First-principles data

LAK on r2SCAN geometries predicts that an O atom (bonded to 3 In and 1 Ga; 2.38 Å from the defect) at interstitial H (charge +1; as a hydroxyl; nearest metals Zn at 2.4 Å, In at 2.6 Å, In at 2.7 Å, In at 2.8 Å and In at 2.8 Å) in amorphous InGaZnO4 (cooled at 3 K/ps) (remark: such values missed their lab check; a learned potential made the glass) has a ¹⁷O quadrupole coupling constant (C_Q) of -3.44 MHz.
HSE06 on r2SCAN geometries gives an O atom (bonded to 1 In and 3 Zn; 3.91 Å from the defect) at interstitial H (charge +1; as a hydroxyl; nearest metals Zn at 2.5 Å, Zn at 2.5 Å, Zn at 2.6 Å, Zn at 2.7 Å and Zn at 2.8 Å) in amorphous indium zinc oxide with an atomic In:Zn ratio of 1:5 (remark: such values missed their lab check; a learned potential made the glass; includes a lasting rearrangement of the glass) a ¹⁷O quadrupole coupling constant (C_Q) of 2.05 MHz.
HSE06 on r2SCAN geometries gives an O atom (bonded to 1 In and 2 Zn; 3.52 Å from the defect) at an O vacancy (charge 0; the missing O was bonded to 2 In and 2 Zn; nearest metals In at 2.0 Å, Zn at 2.0 Å, Zn at 2.1 Å, In at 2.4 Å and Zn at 3.4 Å) in amorphous indium zinc oxide with an atomic In:Zn ratio of 1:2 (remark: such values missed their lab check; a learned potential made the glass; it may ionize in a larger cell) a ¹⁷O quadrupole coupling constant (C_Q) of 5.04 MHz.
r²SCAN predicts that an O atom (bonded to 2 In and 1 Ga at 1.89 to 2.15 Å) in amorphous indium gallium oxide with an atomic In:Ga ratio of 1:2 (melt-quench model no. 1, without defects) (remark: such values missed their lab check; a learned potential made the glass) has a ¹⁷O quadrupole coupling constant (C_Q) of 4.90 MHz and a ηQ of 0.76.
LAK on r2SCAN geometries predicts that an O atom (bonded to 2 In and 1 Ga; 3.48 Å from the defect) at an O vacancy (charge +2; the missing O was bonded to 2 In and 1 Ga; nearest metals In at 2.4 Å, In at 2.5 Å, Ga at 3.0 Å, In at 3.2 Å and Ga at 3.4 Å) in amorphous In-Ga oxide (In:Ga = 3:1) (remark: such values missed their lab check; a learned potential made the glass) has a ¹⁷O quadrupole coupling constant (C_Q) of 5.35 MHz.
r2SCAN with semicore states gives an O atom (bonded to 2 In and 2 Zn at 2.01 to 2.13 Å) in amorphous In-Ga-Zn oxide (In:Ga:Zn = 5:1:6) (defect-free, quenched sample 1) (remark: such values missed their lab check; a learned potential made the glass; the sign means little, as η is near 1) a ¹⁷O quadrupole coupling constant (C_Q) of 2.94 MHz.
HSE06 on r2SCAN geometries predicts that an O atom (bonded to 2 In and 1 Ga; 3.02 Å from the defect) at an O vacancy (charge +2; the missing O was bonded to 1 In and 2 Ga; nearest metals Ga at 1.7 Å, Ga at 1.8 Å, In at 2.1 Å, Ga at 3.0 Å and Ga at 3.2 Å) in amorphous In-Ga oxide (In:Ga = 1:1) (remark: such values missed their lab check; a learned potential made the glass) has a ¹⁷O quadrupole coupling constant (C_Q) of 6.26 MHz.
HSE06 on r2SCAN geometries gives an O atom (bonded to 1 In, 1 Ga and 2 Zn at 1.82 to 2.17 Å) in amorphous In-Ga-Zn oxide (In:Ga:Zn = 1:3:2) (defect-free, quenched sample 2) (remark: such values missed their lab check; a learned potential made the glass) a ¹⁷O quadrupole coupling constant (C_Q) of -3.30 MHz.